Calculated properties

transition state 1 of the Si(NH<sub>2</sub>)<sub>3</sub>-NHSiH<sub>3</sub> + H<sub>2</sub>PO<sub>4</sub>⁻ reaction in water (Si-N cleavage, silicon nitride cluster model) (3 further explicit waters, etchant at 1 mol/L, associative path; at this point: Si-O forms) was studied in B3LYP-D4/C-PCM, where its length of the Si–N bond to the leaving group equals 1.712 Å, its magnitude of the unstable-mode frequency equals 94 cm^-1, its Si···O distance for the bond being formed equals 2.275 Å and its forming bond–leaving group bond angle equals 78 degrees.